Simulation summary

compound & space group & method & result \\
\hline
Mg$_8$CuAu$_2$ & #71 & r2SCAN & mean Bader basin volume (Mg) 7.8 Å³; mean Bader basin volume (Cu) 46.4 Å³; mean Bader basin volume (Au) 50.9 Å³ \\
Ba$_2$Zn$_4$In$_3$Sn & #115 & r2SCAN & mean Bader basin volume (Ba) 27.9 Å³; mean Bader basin volume (Zn) 21.3 Å³; mean Bader basin volume (In) 28.0 Å³; mean Bader basin volume (Sn) 30.4 Å³ \\